Computed values

compound & space group & functional & net magnetic moment [μB/atom] \\
\hline
PbHf$_{24}$Ge$_{7}$O$_{64}$ & P-42m & DFT (r2SCAN) & 0.00 \\
Rh2AuSn4 & R-3m & DFT (r2SCAN) & 0.00 \\